Calculated properties

Crystal; Symmetry; Case; Theory; Remark; Result
HfSnO4; C2/c; +1.5% biaxial strain in the (100) plane; r2SCAN; -; "strain energy per atom 6.494 meV/atom; mean in-plane stress σ∥ (positive = tensile) 5.946 GPa"
Ga2BN2P; Imm2; -1% uniaxial deformation along [001]; r2SCAN; -; "strain energy per atom 0.921 meV/atom; stress along the uniaxial loading direction (positive for tension) -2.455 GPa"
BaAl2O4; C2; -1.2% uniaxial strain along [001]; rigid-ion Morse (force field); doubtful; "strain energy per atom -0.143 meV/atom; stress along the uniaxial loading direction (positive for tension) 0.066 GPa"
ordered Hf1.5Ti0.5Pd; P4mm; (001)-plane biaxial strain: -2.4%; r2SCAN; doubtful; strain energy per atom 7.022 meV/atom